Computed values

## Sc2ZnN [Cmcm]
DFT-HSE06 results
remark: doubtful: it includes the strain energy of another functional's geometry
ΔH_f: -1.19 eV atom⁻¹

## RuCu3Zn4 [P4/mmm], neutral antisite Ru on the Cu sublattice (site 3 of 3), 32-atom cell, μ_i = μ_i(pure element)
DFT-HSE06 results
remark: doubtful: it includes the strain energy of another functional's geometry
defect formation enthalpy ΔH_f: 0.61 eV

## LaAlGe2(001) surface [Cmcm], film 9.4 angstroms in thickness
DFT-r2SCAN results
remark: doubtful
N(E) within ~0.2 eV of E_F: 0.265 states/eV per atom

## CoPtCu [I4mm], (100) surface, 6.7 Å film
EAM (force field) results
surface energy: 2.49 J/m2

## Ba2Ag4SbAs3 [P-4m2]
DFT-r2SCAN results
N(E) within ~0.4 eV of E_F: 0.299 states/eV per atom

## Sc5S7 [C2/m], substitutional O on the S site (site 4 of 4), 1 out of 21
MACE-MPA-0 (machine-learned potential) results
substitutional energy: -1.69 eV

## SrB2MnO6 [R-3], neutral antisite B on the Mn sublattice, supercell size: 40 atoms
DFT-r2SCAN results
net μ_spin per cell: 8 μB
maximum site-projected spin moment: 2.609 μB

## Zr3Ni4BiAsSb2 [I222]
DFT-HSE06 results
ΔH_f: -0.74 eV atom⁻¹

## ordered CdSe0.2Te0.8 [Imm2]
PET-OMat-S (machine-learned potential) results
volume per atom: 35.0 A^3/atom

## Nb2Mo3 [C2/m], (100) surface, 6.5 Å film
DFT-PBEsol results
remark: doubtful
N(E) within ~0.2 eV of E_F: 1.079 states/eV per atom

## BaNiSi(100) surface [P4/nmm], film 6.0 angstroms in thickness
DFT-HSE06 results
N(E) within ~0.2 eV of E_F: 0.432 states/eV per atom

## Ti4C2SbP [P-6m2], neutral P monovacancy, supercell size: 32 atoms
DFT-PBEsol results
N(E) within ~0.4 eV of E_F: 0.540 states/eV per atom

## RbCdInI4Br2 [C2]
DFT (LDA) results
remark: doubtful: it relaxed to a cell whose proportions differ from the given one's by over 8%
m_h* (harmonic average over directions): 1.084 mₑ
maximum phonon frequency at Γ (simulation cell): 186.7 cm-1

## La2CoNiO5 [P-1]
DFT-HSE06 results
maximum site-projected spin moment: 2.606 μB

## InGa2P3(100) surface [C2/m], film 17.9 angstroms in thickness
DFT-PBEsol results
conduction band minimum below the vacuum level: 4.14 eV

## La3In2Ge [P-3m1]
PET-MAD-S 1.6 (machine-learned potential) results
remark: without LO-TO splitting
highest phonon wavenumber at q = 0 (without LO–TO splitting): 136 cm-1